{"compound": "Li2CuAs", "space_group": "Fm-3m", "method": "r2SCAN+D3(BJ)", "lowest optical phonon at the zone centre (negative if imaginary) [cm⁻¹]": 64.39}
{"compound": "MgY2NiCd", "space_group": "Cmmm", "method": "PET-OMat-S (machine-learned potential)", "lowest optical phonon at the zone centre (negative if imaginary) [cm⁻¹]": 62.21}
{"compound": "Hg4S3Se", "space_group": "C2/m", "method": "SevenNet-l3i5 (machine-learned potential)", "lowest optical phonon at the zone centre (negative if imaginary) [cm⁻¹]": -103.1}
{"compound": "ZrSnSe3Te", "system": "two-dimensional (2D) nanosheet, biaxial strain ε∥ = -1.5%", "method": "GGA-PBEsol", "lowest optical phonon at the zone centre (negative if imaginary) [cm⁻¹]": 47.15}
{"compound": "Ba3CaF8", "space_group": "Pm-3m", "method": "GGA-PBE", "lowest optical phonon at the zone centre (negative if imaginary) [cm⁻¹]": -33.74, "mean electronic relative permittivity": 2.330, "long-wavelength refractive index (mean over directions)": 1.526, "birefringence (extraordinary less ordinary index)": 0.000}
{"compound": "DyY", "space_group": "R-3m", "method": "PET-OMat-S (machine-learned potential)", "lowest optical phonon at the zone centre (negative if imaginary) [cm⁻¹]": 54.72}
{"compound": "GeSi3", "space_group": "P3m1", "method": "rSCAN", "lowest optical phonon at the zone centre (negative if imaginary) [cm⁻¹]": 94.39}
{"compound": "B2PN", "space_group": "P-4m2", "system": "-2.4% (001) biaxial strain", "method": "PBE+D3", "lowest optical phonon at the zone centre (negative if imaginary) [cm⁻¹]": 419.8}
{"compound": "ScPb2TaO6", "space_group": "Amm2", "method": "SevenNet-0+D3(BJ) (machine-learned potential)", "lowest optical phonon at the zone centre (negative if imaginary) [cm⁻¹]": 43.32}
{"compound": "SnSi7Ge8", "space_group": "P-4m2", "method": "GGA-PBEsol", "lowest optical phonon at the zone centre (negative if imaginary) [cm⁻¹]": 42.84}
{"compound": "GaBP2", "space_group": "P-4m2", "system": "on the lattice of InBP2", "method": "PBEsol+D3(BJ)", "lowest optical phonon at the zone centre (negative if imaginary) [cm⁻¹]": 171.1}
{"compound": "BaAg2In", "space_group": "R-3m", "method": "PET-OMat-S (machine-learned potential)", "lowest optical phonon at the zone centre (negative if imaginary) [cm⁻¹]": 18.00}
{"compound": "PdAu2Ag2Sb", "space_group": "P-4m2", "method": "PET-MAD-S 1.6 (machine-learned potential)", "lowest optical phonon at the zone centre (negative if imaginary) [cm⁻¹]": 45.71}
{"compound": "rutile titanium dioxide", "system": "-1% strain applied along the [001] axis", "method": "GGA-PBE", "lowest optical phonon at the zone centre (negative if imaginary) [cm⁻¹]": -58.86, "mean electronic relative permittivity": 7.851, "long-wavelength refractive index (mean over directions)": 2.802, "expt.": "unstrained TiO2 (rutile, P42/mnm): electronic permittivity = 7.37 (weighted mean over directions), refractive index = 2.71 (at 500 nm)"}
{"compound": "Ga2AlBN4", "space_group": "Pm", "method": "MACE-MPA-0 (machine-learned potential)", "lowest optical phonon at the zone centre (negative if imaginary) [cm⁻¹]": -247.5}
{"compound": "HfCo6Ge3Si3", "space_group": "P-6m2", "method": "MACE-MPA-0 (machine-learned potential)", "lowest optical phonon at the zone centre (negative if imaginary) [cm⁻¹]": -93.02}